Task: estimate the rev-vdW-DF2 result for ordered MoVS1.5Se2.5 (space group Pm).
Answer: density of states within about 0.4 eV of the Fermi level 0.551 states/eV per atom